DFT results

1. hexagonal boron nitride, vanadium substituting for boron: r2SCAN+rVV10 nearest-neighbour V–N distance, charge state +2 1.74 Å, off-center displacement of V (charge state +2) 0.90 Å, nearest-neighbour V–N distance, charge state +1 1.79 Å, off-center displacement of V (charge state +1) 1.03 Å, nearest-neighbour V–N distance, charge state 0 1.86 Å, off-center displacement of V (charge state 0) 1.17 Å